Simulation summary

P-6m2 NbN(10-10) on Pnma GdGaO3(100)
functional: r2SCAN+rVV10 with HSE06 band edges
remark: this method failed a lab check: a barrier's change between two metals on one substrate; 4f levels left out
electron barrier: 2.70 eV
hole barrier: 3.13 eV

Hf₂Ni/GaN (0001̄) metal-semiconductor junction
functional: DFT-r2SCAN
interface energy: -1.61 J/m²

4H-SiC channel with a Zr₀.₇Si₀.₃O₁.₇₁N₀.₁₉ dielectric
functional: DFT-r2SCAN
remark: a learned potential made the glass
insulator density: 4.301 g/cm³
insulator's optical permittivity: 3.840

AlGaAs₂ channel with a La₀.₉Tm₀.₁O₁.₅ dielectric
functional: DFT-r2SCAN
remark: a learned potential made the glass; this method failed its lab check
insulator density: 6.161 g/cm³
insulator's optical permittivity: 4.082

La₂O₂S (0001) [P3̄m1] deposited on Ta₃N₅ (001) [Cmcm]
functional: r2SCAN+rVV10 with HSE06 band edges
valence offset (film less substrate): -0.90 eV
conduction offset (film less substrate): 0.94 eV

Al(001) on TiN(110) (rock salt structure)
functional: r2SCAN+rVV10
spacing: 2.07 Å

SrBi₂Ta₂O₉ (100) [Cmc2₁] with a KNbO₃ (100) [Amm2] overlayer
functional: r2SCAN+rVV10
shortest distance across: 2.14 Å

amorphous Ho0.8Mg0.2O1.4 on InGaP2
functional: r2SCAN with hybrid band edges
remark: a learned potential made the glass; this method failed its lab check; 4f levels left out
electron barrier: 1.529 eV
hole barrier: 2.268 eV

Fm-3m CaO(100) on Ia-3d Gd3Ga5O12(110)
functional: r2SCAN+rVV10 with HSE06 band edges
remark: 4f levels left out
valence offset (film less substrate): 0.63 eV
conduction offset (film less substrate): 0.74 eV

Cu (001)/LaAlO₃ (101̄4) interface
functional: r2SCAN+rVV10 with HSE06 band edges
electron barrier: 1.58 eV

P6/mmm YSi2(10-10) on P4/nmm CaHI(001)
functional: r2SCAN+rVV10
remark: this method failed a lab check: work of separation
work of separation: 0.35 J/m²

LaAl0.75Y0.25O3/KNbO3 on LaAl0.75Y0.25O3(001)
functional: a dielectric-dependent hybrid with spin–orbit coupling
hole barrier from the first layer into the second: 0.003 eV
calculated first layer's gap: 6.394 eV
calculated second layer's gap: 2.984 eV

CuS2 on SiGe(001)
functional: r2SCAN with HSE06 band edges
remark: this method failed its lab check
electron barrier: 0.52 eV
hole barrier: 0.51 eV

Te substituting for As at the Al(001)/GaAs(001) interface, As-terminated, at a coverage of 1.56 × 10¹⁴ atoms cm⁻²
functional: DFT-HSE06
remark: an idealized interface; the same calculation in r2SCAN failed its lab check on Si and Ge
energy relative to the main interface site (in place of As, in the interior of GaAs): 1.06 eV
energy relative to the main interface site (in place of As, in the third atomic layer of GaAs): 0.28 eV
energy relative to the main interface site (in place of As, in the first atomic layer of GaAs): 0.00 eV

Fm-3m Pt(100) on Pa-3 CuS2(100)
functional: r2SCAN+rVV10
work of separation: 2.23 J/m²
shortest distance across: 2.21 Å
contact potential: 0.55 eV

SrCN₂ (011̄2) [R3̄m] with an AlInP₂ (112) [P4̄m2] [zincblende (110)] overlayer
functional: r2SCAN+rVV10
work of separation: 1.16 J/m²
shortest distance across: 2.00 Å
interface dipole: 2.80 eV